compound & space group & system & functional & remark & result \\
\hline
WC-type ZrTe & - & - & HISS & - & calculated band gap 0.00 eV \\
zincblende MgSe & - & - & DFT-PBEsol & - & Voigt–Reuss–Hill shear modulus 15.10 GPa; VRH-averaged elastic modulus E 41.01 GPa; stiffness matrix element C11 59.21 GPa; stiffness matrix element C12 42.50 GPa; stiffness matrix element C44 22.44 GPa; Poisson's ratio (Voigt–Reuss–Hill average) 0.358 \\
tetragonal Cu3Ti & I4/mmm & with the lattice vectors of TiAl3 & HSE12s & without LO-TO splitting & highest phonon wavenumber at q = 0 (without LO–TO splitting) 210 cm-1 \\
monoclinic Sr6S5Se & C2/m & (001) plane strained biaxially by +2.25% & DFT-PBEsol & - & lowest q = 0 optical phonon frequency ν_opt (minus sign if imaginary) 91.42 cm-1 \\